* Re2C (rhenium carbide) (space group P63/mmc), (10-10) surface: r2SCAN surface energy γ 3.8 J/m²
* BaLu2O4 (barium lutetium oxide) (space group Pnma), (001) surface: r2SCAN+rVV10 surface energy γ 1.2 J/m²
* intermetallic ZrNb7 (11-20) (space group R-3m): r2SCAN surface energy γ 2.1 J/m²
* Na4VO4 (sodium vanadium oxide) (space group P-1), (01-1) surface: r2SCAN surface energy γ 0.5 J/m²